First-principles data

amorphous GeS2, one Ne atom, at one cell's bottleneck, centred 2.39 Å from the nearest atom of the undisturbed glass, closest contact Ne to S 2.75 Å; r2SCAN on r2SCAN+rVV10 geometries (remark: not checked against measurements; a learned potential made the glass; the barrier is only a lower bound for its path; the top is approximate, as no saddle converged); permeation barrier (highest point on the lowest-barrier path through the glass, relative to the free gas): 0.29 eV; diffusion activation energy ED (maximum along the most favourable pathway through the glass, measured from the most stable site): 0.31 eV
non-crystalline TiSi2O6, one CH4 molecule, at one cell's bottleneck, in a ring of 3 Ti, 4 Si and 7 O atoms, centred 2.17 Å from the nearest atom of the undisturbed glass, closest contact H to O 2.09 Å; r2SCAN+rVV10 (remark: not checked against measurements; a learned potential made the glass); permeation barrier (highest point on the lowest-barrier path through the glass, relative to the free gas): 1.86 eV; ZPE correction to the permeation barrier: 0.16 eV